one-shot HSE06 on r2SCAN+rVV10 orbitals and geometries gives a free-standing ZrO2 slab (parent phase: polar orthorhombic Pca21, orientation: (001), cation layers: 6) (polar axis c, 1×2 cell, with 2 × (OH⁻ added on the positive face and H⁺ added on the negative face), doped with 1 Ce for Zr per 53 Å² cell, dopants in the outermost cation layer at the polarization's positive face) (remark: the same calculation in r2SCAN+rVV10 missed its lab check) a Ce segregation energy from the middle of the slab, negative values favourable of -0.445 eV per Ce.